Relaxed structures from a DFT study of a free-standing (211) film of 5 cation layers cut from antipolar orthorhombic (Pbca) ZrO2; indexed on a 10.1 × 5.3 × 5.1 Å cell, at +1.5% biaxial strain, bare

They can include metastable forms, forms that only their symmetry keeps from distorting, and reference structures, such as a clean host or a free molecule. Many lattices were held, and may come from another functional. Learned potentials proposed many of the starting structures, and made any amorphous part.

A film (80 O and 40 Zr atoms), relaxed in r2SCAN+rVV10:
120
Lattice="7.428 0 0 0.2546 12.6312 0 0 0 28.4" pbc="T T F"
O 6.438 3.179 6.976
O 5.894 8.466 7.022
O 4.058 6.107 7.188
O 0.362 5.899 7.367
O 1.077 9.78 7.495
O 6.883 0.139 7.626
Zr 5.783 4.872 7.711
O 3.386 12.59 7.814
O 3.884 3.702 7.865
Zr 0.163 7.973 7.943
Zr 2.326 5.161 7.992
O 1.436 3.215 8.195
Zr 4.352 7.948 8.186
Zr 1.347 11.574 8.288
Zr 7.05 2.112 8.542
O 2.215 7.346 8.549
Zr 3.056 1.949 8.557
Zr 5.345 11.896 8.572
O 4.476 10.005 8.81
O 5.885 6.838 8.963
O 5.083 1.334 9.114
O 1.319 0.944 9.431
O 6.319 4.001 9.423
O 7.048 11.159 9.542
O 2.67 5.246 9.968
O 2.113 10.752 9.995
O 0.269 8.374 10.061
O 4.005 7.965 10.385
O 4.621 11.983 10.517
O 3.221 2.422 10.568
Zr 1.959 7.164 10.705
O 6.889 2.027 10.899
Zr 3.833 10.08 10.875
O 0.234 5.988 11.012
Zr 5.989 7.304 11.04
Zr 0.419 10.28 11.195
Zr 4.905 1.22 11.325
Zr 6.796 4.151 11.443
Zr 1.417 1.361 11.536
O 5.119 5.471 11.474
O 5.821 9.478 11.569
Zr 3.377 4.328 11.705
O 2.093 9.037 11.865
O 0.921 12.133 11.978
O 1.382 3.504 12.072
O 5.06 3.102 12.391
O 2.628 6.187 12.406
O 3.147 0.871 12.58
O 5.595 0.152 12.907
O 6.452 7.496 13.022
O 3.939 10.578 13.066
O 0.221 10.151 13.41
O 0.566 1.562 13.541
O 6.946 4.605 13.569
Zr 5.641 9.371 13.75
O 3.215 4.194 13.874
O 3.898 8.19 13.958
Zr 2.239 9.516 14.013
Zr 7.543 12.288 13.971
Zr 4.135 12.445 14.2
Zr 1.198 3.397 14.282
Zr 3.071 6.364 14.425
Zr 5.194 3.56 14.531
O 1.394 7.68 14.489
O 2.104 11.666 14.599
Zr 7.096 6.492 14.675
O 5.789 11.257 14.938
O 4.499 1.668 14.952
O 5.082 5.695 15.048
O 1.39 5.29 15.38
O 6.219 8.315 15.394
O 6.915 3.093 15.582
O 1.95 2.371 15.891
O 2.724 9.684 16.029
O 0.012 0.154 16.087
O 3.936 12.366 16.408
O 4.403 3.711 16.518
O 3.228 6.816 16.573
O 7.614 10.323 16.814
Zr 1.901 11.532 16.792
Zr 3.673 1.822 16.932
O 6.952 6.377 16.86
Zr 0.207 2.012 17.124
Zr 4.905 5.592 17.237
Zr 5.951 11.691 17.17
Zr 6.784 8.532 17.33
O 5.114 9.844 17.46
O 5.658 1.263 17.595
Zr 1.515 5.802 17.553
Zr 3.379 8.696 17.698
O 1.915 0.874 17.92
O 0.749 3.914 17.957
O 1.347 7.933 18.032
O 5.052 7.454 18.363
O 2.619 10.569 18.444
O 3.232 5.122 18.483
O 7.293 11.97 18.822
O 5.731 4.732 18.893
O 3.817 2.185 19.166
O 4.854 11.933 19.32
O 0.071 2.002 19.372
O 6.825 8.998 19.39
O 0.838 5.967 19.614
Zr 5.643 1.147 19.816
Zr 2.03 1.508 19.907
Zr 7.425 4.108 19.876
O 3.176 8.519 19.919
Zr 4.039 4.312 20.185
Zr 1.035 8.064 20.203
Zr 3.312 10.783 20.317
Zr 5.219 7.836 20.482
Zr 6.821 10.933 20.483
O 2.008 3.445 20.648
O 5.688 3.144 20.819
O 1.246 10.086 20.924
O 4.364 6.068 21.015
O 2.691 12.592 20.988
O 5.034 9.887 21.131
O 6.268 0.063 21.34
O 6.971 7.538 21.424
